First-principles data

According to r²SCAN+SOC, La8Sn5P (I-4, #82) has a density of states N(E) averaged over approximately E_F ± 0.4 eV of 0.658 states/eV per atom.

According to DFT (PBEsol), neutral Ru_Ga (next to 3 Ru and 6 Sc) in ScRuGa (P-62m, #189) (simulation box of 27 atoms) has a density of states N(E) averaged over approximately E_F ± 0.4 eV of 0.602 states/eV per atom.